Task: estimate the HSE06 result for SnPtS3Se [C2/m] (remark: doubtful: it includes the strain energy of another functional's geometry).
Answer: formation energy from the elements -0.45 eV/atom